Simulation summary

Crystal & Space group & Method & Remark & Shortest distance from Hf to another atom [Å] \\
\hline
monoclinic hafnium dioxide & P2_1/c & GGA-PBEsol & doubtful & 2.033 \\